Calculated properties

Cs2Na2SeIBr in I4mm / DFT (r2SCAN) / formation energy from the elements -1.58 eV per atom
ordered Ta0.5Nb0.5WC in P3m1 / MACE-MPA-0 (machine-learned potential) / formation energy from the elements -0.32 eV per atom
CsInBr2 in R-3m / PET-OMAD-S (machine-learned potential) / formation energy from the elements -1.26 eV per atom
tungsten molybdenum silicide W2MoSi6 in Fmmm / rMS-RPBEl (remark: doubtful: it includes the strain energy of another functional's geometry) / formation energy from the elements -0.38 eV per atom